[r2SCAN+rVV10] adsorbed Fe5 cluster on otherwise adsorbate-free wurtzite ZnO(10-10), lowest total energy among the structures sampled, no cluster-surface reaction (remark: this method missed its lab check; rests on an intact structure that is metastable against reacting with the surface): fragmentation energy into adsorbed clusters of 3 and 2 atoms = 1.73 eV